Zr<sub>2</sub>Ti<sub>5</sub>NiSi<sub>8</sub> [Pm], neutral V<sub>Si</sub> center (site 3 of 8), 32-atom simulation cell
functional: GAM
density of states within about 0.4 eV of the Fermi level: 0.591 states/eV per atom

CaGe<sub>3</sub>S<sub>4</sub> [Pm], neutral H<sub>i</sub> center, 32-atom simulation cell
functional: HSE06
calculated gap between filled and empty levels: 0.000 eV

Y2Pt9Sb [P4/mmm]
functional: r²SCAN+SOC
density of states within about 0.4 eV of the Fermi level: 0.482 states/eV per atom

magnesium hafnate (MgHfO<sub>3</sub>) [R-3]
functional: AM05
calculated band gap: 5.1 eV